Simulation summary

* Cu (#225), substitutional Ni-S pair (both on Cu sites), separated by 3.66 Å, their lattice sites by 3.57 Å, 4 host atoms adjacent to both, 108-site supercell: DFT (r2SCAN) magnetic moment on the Ni atom 0.00 μB, magnetic moment on the S atom 0.00 μB